Calculated properties

PBEsol predicts that randomly placed Ar atoms on Co sites in CoSi2 [Fm-3m] (5.8 per 100 lattice sites, or 17% of the Co sites) (remark: the lattice partly rebuilt itself on relaxing; a cell changed shape, which a film might not allow) has a shortest distance from Ar to the nearest Ar of 2.69 Å, a shortest distance from Ar to the nearest Co of 2.47 Å, a shortest distance from Ar to the nearest Si of 2.36 Å, a shortest distance from Co to the nearest Co of 2.66 Å, a shortest distance from Co to the nearest Si of 2.11 Å and a shortest distance from Si to the nearest Si of 2.26 Å.